Compound & Symmetry & Theory & Interband part of Im ε(ω) at a photon energy of 0.5 eV & Interband part of Im ε(ω) at a photon energy of 0.75 eV & Interband part of Im ε(ω) at a photon energy of 1 eV & Interband part of Im ε(ω) at a photon energy of 1.25 eV & Interband part of Im ε(ω) at a photon energy of 1.5 eV & Interband part of Im ε(ω) at a photon energy of 2 eV \\
\hline
MoTaVW & F4̄3m & r2SCAN & 50 & 27 & 22 & 26 & 28 & 27 \\